First-principles data

Zn_Si near the interface of an a-SiO2 layer on a-InGaZnO4 (model #2), within a-SiO2, 1.6 Å beyond interface 2, first shell of 4 O | HISS (remark: one site in one model; a metastable level in HSE06; includes a wider rearrangement of the stack; involves a charge at which the stack's own anions bond to each other; not converged with the cell's size; the same calculation in HSE06 missed its lab check) | +1/0 trap level above the valence band edge of amorphous InGaZnO4: 1.90 eV
substitutional nitrogen (N_O) near the interface in an amorphous Al2O3-on-InGaZnO4 stack, both layers amorphous, a-InGaZnO4 side of interface 1, d = 0.2 Å | DFT-HSE06 (remark: one site in one model; a metastable level; includes a wider rearrangement of the stack; an unsure charge correction; its depth differs with its charge; this method missed its lab check) | +7/+6 trap level above the valence band edge of amorphous InGaZnO4: 1.51 eV